Computed values

Mg6SSe2Te3 [Pm], -2.4% biaxial strain in the (100) plane; r²SCAN; V/N 28.4 Å³/atom